With LAK on r²SCAN geometries, we obtain for Mo-substituted ZnO (P63mc, Zn-site dopant fraction 2.78%, dopant concentration 1.2×10²¹ cm⁻³) (neutral impurities periodically arranged on sites of 3m symmetry, undoped crystal's r2SCAN cell dimensions, no spin-orbit interaction) (remark: the same calculation in HSE06 missed its lab check) a conductivity effective mass along c (pristine host, rigid-band model, same electron density) of 0.549 m0 and a Drude effective mass transverse to the c axis of the dopant-free host with the same number of electrons in rigid bands of 0.567 m0.
Calculations on ZnO (P63mc) with In on 2.08% of the Zn sites (8.8×10²⁰ cm⁻³) (periodic array of neutral dopants, at the undoped r2SCAN lattice, no spin-orbit coupling) with r²SCAN (remark: the same calculation in HSE06 missed its lab check) yield a conductivity effective mass along c (pristine host, rigid-band model, same electron density) of 0.425 m0 and a Drude effective mass transverse to the c axis of the dopant-free host with the same number of electrons in rigid bands of 0.444 m0.